| Crystal | Theory | Remark | Dissociation energy at 0 K [eV] |
|---|---|---|---|
| the gas-phase dissociation SeMe(SH)⁻ → SeMe⁻ + SH | ωB97M-V//ωB97X-D3(BJ) | not checked against measurements | 1.34 |